orthorhombic MoN (molybdenum mononitride) (space group Pnma, orthorhombic), diffusion of interstitial fluorine by r2SCAN+rVV10 on rescaled r2SCAN geometries (remark: not checked against measurements; the small cell strains the saddle, raising its energy) => activation barrier for 3D migration neglecting zero-point vibrational energy 2.57 eV, ZPE-corrected 3D migration barrier (ZPE from r2SCAN) 2.54 eV
TiAlN2 (space group I41/amd), S migration by the interstitial mechanism, at rest S takes a site of N and pushes that atom out by PBEsol on rescaled r2SCAN geometries (remark: not checked against measurements; the small cell strains the interstitial, raising its energy; the small cell strains the saddle, raising its energy; a lower path may have been missed) => activation barrier for 3D migration neglecting zero-point vibrational energy 3.50 eV, ZPE-corrected 3D migration barrier (ZPE from r2SCAN) 3.49 eV
TiSi2 (space group Fddd), I migration by the interstitial mechanism, at rest I takes a site of Si and pushes that atom out by DFT-r2SCAN (remark: not checked against measurements; the small cell strains the interstitial, raising its energy; the small cell strains the saddle, raising its energy; one hop wasn't confirmed by a DFT saddle, so a barrier may be higher) => activation barrier for 3D migration neglecting zero-point vibrational energy 3.13 eV, activation barrier for 3D migration including zero-point vibrational energy 3.12 eV
trigonal V2N (divanadium nitride) (space group P-31m, trigonal), diffusion of interstitial boron by r2SCAN+rVV10 on rescaled r2SCAN geometries (remark: not checked against measurements; the lowest interstitial has a host atom off its site, which may take a high barrier to reach; in the undisturbed crystal it would dissolve less, bind to vacancies more strongly and perhaps move faster) => activation barrier for 3D migration neglecting zero-point vibrational energy 2.71 eV, ZPE-corrected 3D migration barrier (ZPE from r2SCAN) 2.70 eV
tetragonal TiTaN2 (space group I41/amd, tetragonal), diffusion of interstitial hydrogen by r2SCAN+rVV10 on rescaled r2SCAN geometries (remark: not checked against measurements; the real crystal is probably full of vacancies, unlike this ideal one) => activation barrier for 3D migration neglecting zero-point vibrational energy 1.03 eV, ZPE-corrected 3D migration barrier (ZPE from r2SCAN) 0.98 eV
Ni2Al3 (space group P-3m1), I migration by the interstitial mechanism, at rest I takes a site of Al and pushes that atom out by r2SCAN+rVV10 on rescaled r2SCAN geometries (remark: not checked against measurements; the lowest interstitial has a host atom off its site, which may take a high barrier to reach; in the undisturbed crystal it would dissolve less, bind to vacancies much more strongly and perhaps move faster; reaching this path from the most stable site may cost more) => activation barrier for 3D migration neglecting zero-point vibrational energy 1.56 eV, ZPE-corrected 3D migration barrier (ZPE from r2SCAN) 1.55 eV
cubic RuSi (ruthenium monosilicide) (space group Pm-3m, cubic), diffusion of interstitial argon, at the energy minimum Ar displaces one Si atom and sits on its lattice site by r2SCAN+rVV10 on rescaled r2SCAN geometries (remark: not checked against measurements; the small cell strains the interstitial, raising its energy; the small cell strains the saddle, raising its energy) => activation barrier for 3D migration neglecting zero-point vibrational energy 1.59 eV, ZPE-corrected 3D migration barrier (ZPE from r2SCAN) 1.57 eV
cubic AuAl2 (gold dialuminide) (space group Fm-3m, cubic), diffusion of interstitial helium, via a kick-out step in which He replaces a lattice Al atom by PBEsol on rescaled r2SCAN geometries (remark: not checked against measurements) => activation barrier for 3D migration neglecting zero-point vibrational energy 2.36 eV, ZPE-corrected 3D migration barrier (ZPE from r2SCAN) 2.33 eV